DFT results

Eu4Bi3 (I-43d) by r2SCAN+rVV10 => d_NN(Eu–Bi) 3.28 Å
monoclinic C8H5F (P21) by r2SCAN+rVV10 => d_NN(C–H) 1.07 Å, closest C–C contact distance 1.21 Å, d_NN(C–F) 1.35 Å
monoclinic Ag3MnCl8 (C2/m) by r2SCAN+U+rVV10 => d_NN(Ag–Cl) 2.45 Å, d_NN(Mn–Cl) 2.49 Å
orthorhombic Na2NiAlF7 (Imma) by r2SCAN+U => d_NN(Al–F) 1.80 Å, d_NN(Ni–F) 1.98 Å, d_NN(Na–F) 2.20 Å